DFT results

Hf3TiC2N2 [Cmmm] was studied in r2SCAN, where its density of states within about 0.2 eV of the Fermi level equals 0.271 states/eV per atom.

HfGe [P6₃/mmc] was studied in PBEsol, where its density of states within about 0.2 eV of the Fermi level equals 0.131 states/eV per atom, its Drude plasma energy (mean over directions) equals 2.694 eV, its Drude plasma energy (along c) equals 3.190 eV, its resistivity times mean free path, ρλ (mean over directions) equals 47.34 10⁻¹⁶ Ω m², its resistivity times mean free path, ρλ (in the basal plane) equals 57.66 10⁻¹⁶ Ω m² and its resistivity times mean free path, ρλ (along c) equals 34.86 10⁻¹⁶ Ω m².

Within PET-OMat-S (machine-learned potential), NaBiS2 [R-3m] is found to have a volume of 24.4 Å³/atom.

Within PBEsol, TiPd₂In [Fm3̄m] is found to have an energy of formation of -0.60 eV/atom.

Si2Sb2TeSe5 [P1] (at 1 GPa) was studied in r²SCAN+D3(BJ) (remark: without LO-TO splitting), where its top optical phonon equals 539 cm-1.

TiIrRhAl₆ [P4mm] was studied in PBEsol, where its lowest optical phonon at the zone centre (negative if imaginary) equals 91.23 cm⁻¹.

Within SevenNet-0 (machine-learned potential), ordered Cd₀.₂₅Hg₀.₇₅S₀.₇₅Se₀.₂₅ [R3m] is found to have an energy of formation of -0.27 eV/atom.

Within OFR2, GeC [R-3m] (-1.5% biaxial strain in the (10-10) plane) is found to have an energy relative to the unstrained cell of 8.474 meV/atom and a mean in-plane stress, positive in tension of -6.681 GPa.

Within TASK, InAlN2 [Pmm2] is found to have a theoretical band gap of 1.87 eV. When Al0.5In0.5N (alloy, wurtzite, P63mc) is measured, the optical gap is 2.56 eV (film, sputtered on sapphire, degenerate n-type 10^20-10^21 cm-3, Burstein-Moss shifted).

Within PBEsol, In₅Sn [C2] is found to have an energy of formation of 0.01 eV/atom.

Sr₂CaZn [P4mm] was studied in PBEsol, where its elastic constant C13 equals 12.65 GPa, its elastic constant C33 equals 34.03 GPa, its elastic constant C44 equals 14.36 GPa, its Drude plasma energy (mean over directions) equals 3.269 eV, its Drude plasma energy (in the basal plane) equals 3.183 eV and its Drude plasma energy (along c) equals 3.436 eV.

Within r²SCAN+rVV10, ordered GaTe₀.₅Se₀.₂₅S₀.₂₅ [R3m] is found to have an energy of formation of -0.53 eV/atom.

Within PBEsol, Hf₂VC₂ [R3̄m] is found to have a lowest optical phonon at the zone centre (negative if imaginary) of 90.28 cm⁻¹.

Within PBEsol, MgHf₂In₃ [P4/mmm] is found to have a density of states within about 0.4 eV of the Fermi level of 0.530 states/eV per atom.

Within r2SCAN, CdHgZn2S4 [P3m1] is found to have a hole mass (harmonic mean over directions) of 0.402 m_e.

Within r2SCAN, CdZn₃SiO₆ [R3m] is found to have a theoretical smallest direct gap of 0.790 eV.

Within r2SCAN, In5P4Sb [I-4m2] (-3% biaxial strain in the (001) plane) is found to have a lowest optical phonon at the zone centre (negative if imaginary) of 35.48 cm⁻¹.

Within r2SCAN, ZnHg4S4Te [I-4] is found to have a lowest optical phonon at the zone centre (negative if imaginary) of 23.43 cm⁻¹.

HfZrMoTe6 [P3m1] was studied in r2SCAN, where its theoretical band gap equals 0.00 eV.

Within TM, PtSi₄C₄Sn [P3m1] (+0.5% equibiaxial strain in (112̄0)) is found to have a density of states within about 0.2 eV of the Fermi level of 0.167 states/eV per atom, an energy relative to the unstrained cell of 0.751 meV/atom and a mean in-plane stress, positive in tension of 2.024 GPa.

Within PET-MAD-S 1.6 (machine-learned potential), Mo3Ru2Cu [P4/mmm] (remark: without LO-TO splitting) is found to have a top optical phonon of 240 cm-1.

Pb₃Sn₂Se₂Te₃ [R3m] was studied in r2SCAN (remark: doubtful), where its hole mass (harmonic mean over directions) equals 0.108 m_e.

Within DD-RSH-CAM, MgAgVO₄ [I4̄] is found to have a theoretical smallest direct gap of 5.773 eV.

Within PBEsol, Al₃Sc₂Au₂Zn [P4̄m2] is found to have an energy of formation of -0.51 eV/atom.

Within rVV10, ZrSn2S2Se4 [C2/m] (at 2 GPa) is found to have a lowest optical phonon at the zone centre (negative if imaginary) of 28.31 cm⁻¹.

Within r²SCAN+SOC, Hf5Sc3In [Fmm2] (remark: doubtful: it includes the strain energy of another functional's geometry) is found to have an energy of mixing from Sc8In and Hf8In in the I4/mmm structure of 40.05 meV/atom.

Within LDA, Sc3CuAl3Ge2 [P-62m] (remark: doubtful) is found to have a density of states within about 0.2 eV of the Fermi level of 0.522 states/eV per atom.

Within PET-MAD-S 1.6+D3(BJ) (machine-learned potential), InGa2Al3Se3S3 [P31m] is found to have a volume of 23.6 Å³/atom.

MgPd2Zn [P4/mmm] was studied in OFR2, where its density of states within about 0.2 eV of the Fermi level equals 0.231 states/eV per atom and its mean Fermi velocity equals 10.28 10⁵ m/s.

Pb₂CdS₃ [Immm] (+1.5% equibiaxial strain in (001)) was studied in r2SCAN, where its lattice constant a equals 4.116 Å, its lattice constant b equals 5.985 Å, its lattice constant c equals 12.17 Å, its density equals 6.902 g/cm³, its mean distance to the nearest neighbour equals 2.811 Å and its shortest distance from Cd to its first shell of neighbours equals 2.737 Å.

Within HSE06, Co₃In₂B₂ [Cmmm] is found to have a volume of 12.1 Å³/atom.

Within HSE06, Ni₃Ag₂Bi [P6̄m2] (lattice parameters set to Ni₃In₂Bi values) is found to have a density of states within about 0.2 eV of the Fermi level of 0.497 states/eV per atom.